Q: What does HSE give for a (V_O + 2F) defect near the interface of Si₄O₅N₂ with the Si(001) substrate (depth in a-Si₄O₅N₂ = 1.5 Å, relative to interface 1) (remark: one site in one model; not checked against measurements)?
A: The binding energy (positive if bound) relative to 2 separate atoms of interstitial F 4.7 Å into the amorphous Si4O5N2 (Fermi level at the VBM of Si) is 4.04 eV, the binding energy (positive if bound) relative to 2 separate atoms of interstitial F 4.7 Å into the amorphous Si4O5N2 (Fermi level at mid-gap of Si) is 2.91 eV and the binding energy (positive if bound) relative to 2 separate atoms of interstitial F 4.7 Å into the amorphous Si4O5N2 (Fermi level at the CBM of Si) is 1.79 eV.